Calculated properties

crystal & symmetry & case & functional & remark & electron effective mass [m_0] & lab value \\
\hline
AgScCaTe3 & #63 & - & TASK & - & 0.74 & - \\
monoclinic CsAgAu$_{2}$Se$_{2}$ & C2/m & - & LAK & - & 0.41 & - \\
tetragonal B$_{5}$PAs$_{2}$Sb$_{2}$ & I$\bar{4}$m2 & - & rSCAN & - & 0.44 & - \\
orthorhombic CdAs$_{2}$ & Pna2$_{1}$ & - & HSE06 & - & 0.18 & CdAs2 (I4122): electron mass 0.2 m_e \\
Sr2Ca2Sb2S & I4/mmm & - & HSE06 & - & 0.28 & - \\
monoclinic Rb$_{2}$SrSn$_{2}$S$_{4}$ & C2/m & (001) plane strained biaxially by +2%, remaining dimensions unchanged & r2SCAN & - & 0.44 & - \\
In2VAsO8 & I-4 & - & TASK & doubtful & 3.16 & - \\
cubic NbIrSi & F$\bar{4}$3m & - & MN15-L & - & 0.21 & - \\